YCI (space group C2/m), neutral C interstitial, 24-atom cell, from the pure elements by PBE+D3(BJ) => ΔE_f 1.91 eV